When Mg (P63/mmc) is measured, the work function is 3.6 eV (thermionic or photoelectric). When the fcc elemental magnesium (311) surface (slab thickness = 8.1 Å) is calculated with PBEsol, the electron work function is 3.7 eV.

When the CaFeCoAs2 (100) surface (space group #119) (slab thickness = 5.8 Å) is calculated with PBE (remark: doubtful: the cell's symmetry or starting geometry may have kept it from a lower structure), the electron work function is 4.0 eV.

When the (10-10) surface of CoNiSi4 (space group R-3m) (6.5 Å film) is calculated with PBE, the electron work function is 4.8 eV.

We ran LDA on the marcasite iron ditelluride (010) surface (slab thickness = 6.1 Å) (remark: doubtful) and found that its electron work function is 5.0 eV.

When the Hf4CN (100) surface (space group #65) (slab thickness = 7.6 Å) is calculated with PBEsol, the electron work function is 3.2 eV.

As measured, HfC (Fm-3m) has a work function of 3.47 eV (298 K). When the (001) surface of rock-salt HfC (space group Fm-3m) (11.6 Å film) is calculated with PBE, the electron work function is 4.2 eV.

When the TaNbP2 (100) surface (space group #44) (slab thickness = 8.3 Å) is calculated with PBEsol, the electron work function is 4.7 eV.

In the lab, NiSi (Pnma) shows a work function of 4.82 eV. We ran PBEsol on the (100) surface of MnP-type NiSi (space group Pnma) (5.1 Å film) and found that its electron work function is 5.0 eV.

We ran PBE on the (010) surface of WMo4 (space group Fmmm) (6.7 Å film) and found that its electron work function is 4.9 eV.

When the (11-20) surface of CoPtNi (space group P3m1) (5.2 Å film) is calculated with PBEsol, the electron work function is 4.9 eV.

We ran PBE on the (010) surface of Ni2GeSi (space group Pmc21) (5.6 Å film) and found that its electron work function is 4.4 eV.

Experimentally, the (110) surface of Cu (Fm-3m) has a work function of 4.7 eV (fcc, (110) face). When the (110) surface of Cu (space group Fm-3m) (19.3 Å film) is calculated with PBE+D3, the electron work function is 4.3 eV.

When the TiMoN2 (10-10) surface (space group #164) (slab thickness = 4.9 Å) is calculated with PBE, the electron work function is 4.4 eV.

As measured, Zr (phase not stated) has a work function of 4.12 eV (thermal work function, thermionic). We ran r2SCAN on the omega-phase zirconium (0001) surface (slab thickness = 11.4 Å) and found that its electron work function is 3.2 eV.

We ran r2SCAN on a P substitutional on Se (P_Se) (6-fold site) in a sheet of Bi3Se4 (on 1 of 16 sublattice sites) (remark: doubtful) and found that its electron work function is 4.6 eV.

We ran r2SCAN on the WGeSi (010) surface (space group #63) (slab thickness = 4.0 Å) and found that its electron work function is 4.5 eV.

We ran PBEsol on the (11-20) surface of CuAl3 (space group R-3m) (8.5 Å film) and found that its electron work function is 3.8 eV.

We ran LDA on a neutral S vacancy defect (Vac_S) in a sheet of niobium(IV) sulfide (calculated in a cell of 36 atoms) (remark: doubtful) and found that its electron work function is 5.5 eV.

When the (010) surface of HfSn3O8 (space group Cmmm) (3.4 Å film) is calculated with PBE, the electron work function is 6.0 eV.

We ran optB86b-vdW on the LiBi (110) surface (space group #123) (slab thickness = 11.8 Å) and found that its electron work function is 4.1 eV.

When the (001) surface of MoGe2 (space group Pnma) (8.5 Å film) is calculated with rev-vdW-DF2, the electron work function is 4.2 eV.

When the TiMoPt2Ni2 (010) surface (space group #8) (slab thickness = 4.1 Å) is calculated with r2SCAN, the electron work function is 4.5 eV.

In the lab, NbC (Fm-3m) shows a work function of 3.8 eV. We ran PBE on the (10-10) surface of NbC (space group P63/mmc) (5.4 Å film) and found that its electron work function is 3.7 eV.

We ran LDA on the NbFeCoSi (110) surface (space group #216) (slab thickness = 4.1 Å) and found that its electron work function is 4.2 eV.

When the lacunar spinel V4GaS8 (001) surface (space group #216) (slab thickness = 14.4 Å) is calculated with WC, the electron work function is 5.3 eV.

We ran vdW-DF-cx on the Ir2NiSi6 (100) surface (space group #139) (slab thickness = 3.9 Å) and found that its electron work function is 4.6 eV.

When a sheet of 3R-MoSSe (space group R3m) (3 layers) is calculated with rVV10 (remark: doubtful), the electron work function is 3.9 eV.

When the VCrAs2 (010) surface (space group #26) (slab thickness = 18.5 Å) is calculated with LDA, the electron work function is 3.6 eV.

When VSi2 (P6222) is measured, the work function is 3.2 eV (298 K). When the C40 vanadium disilicide (0001) surface (space group #181) (slab thickness = 10.6 Å) is calculated with PW91, the electron work function is 4.1 eV.

We ran rVV10 on a two-dimensional crystal of BiTaS2Se2 (space group #8) (2-layer stack) (remark: doubtful) and found that its electron work function is 5.7 eV.

When a (101) slab of MoNi (parent-cubic {111} orientation, thickness of about 11 Å, with replacement of the outermost nickel by silver) is calculated with PBEsol, the electron work function is 5.2 eV.

As measured, MoN (phase not stated) has a work function of 5.33 eV (capacitor top electrode material). When the WC-type molybdenum mononitride (11-20) surface (slab thickness = 8.5 Å) is calculated with r2SCAN, the electron work function is 4.3 eV.